Simulation summary

We ran DFT (LDA) on ordered Sc0.75In0.25N (No. 12) and found that its theoretical largest gap near E_F is 0.600 eV and its theoretical occupied-unoccupied gap is 0.600 eV.
We ran DFT-PBE on ScInGaN3 (No. 11) and found that its atomic volume is 11.5 Å³/atom.